Calculated properties

At the DFT (r2SCAN) level, Au7Fe2Nb (space group P4/mmm) shows a formation energy from the elements of 0.0 eV per atom.
According to r2SCAN+U, bismuth manganese trioxide (space group Pc) has a formation energy from the elements of -1.7 eV per atom.
According to r2SCAN+rVV10, SnIn2Te (space group R3m) has an elastic shear modulus of 14 GPa and an elastic modulus (E) of 38 GPa.
At the DFT (r2SCAN) level, Ag3B2 (space group P4/mmm) shows an atomic volume of 14 Å³/atom.
According to DFT (r2SCAN), Nb4GaS8 (space group F-43m) has a net spin moment of 0.0 μB per atom.
According to r2SCAN+rVV10, Hg2Te (space group Cmcm) has a net spin moment of 0.0 μB per atom.
At the DFT (r2SCAN) level, InMg2C (space group P-3) shows a formation energy from the elements of 0.0 eV per atom.
According to r2SCAN+rVV10, ThCaSrTe4 (space group P2/m) has an atomic volume of 39 Å³/atom.
According to hybrid DFT (HSE06), In4C4PH12ClF12 (space group F-43m) has a calculated smallest direct band-gap energy Eg,dir of 0.57 eV and a calculated E_gap with SO coupling of 0.46 eV.
According to r2SCAN+rVV10, TlAcTe2 (space group Fm-3m) has an atomic volume of 33 Å³/atom.
At the hybrid DFT (HSE06) level, ZrAgNS (space group Pmn2_1) shows a calculated smallest direct band-gap energy Eg,dir of 2.38 eV and a calculated E_gap with SO coupling of 2.38 eV.
According to DFT (r2SCAN), the (001) surface of Mn2BeSi3 (space group P4mm) (no spin) (remark: may be polar) has a surface energy per unit area of 2.6 J/m².
At the r2SCAN+U level, VMnNaF7 (space group Cc) (remark: the magnetic order is undecided) shows a maximum local magnetic moment of 4.15 Bohr magnetons, a net magnetization of 0.00 T and a lowest energy among non-FM spin configurations, referenced to FM of -4.5 meV per magnetic atom.
According to DFT (r2SCAN), trizinc tellurate (space group R3) has a bulk modulus of 170 GPa.
According to r2SCAN+U+rVV10, H3OFeAs2F13 (space group Pnma) has an atomic volume of 11 Å³/atom.
At the r2SCAN+U level, ReTi5Ba2O14 (space group R-3m) shows a ρ of 5.96 g cm⁻³ and an energy above the convex hull of competing phases of 75 meV atom⁻¹.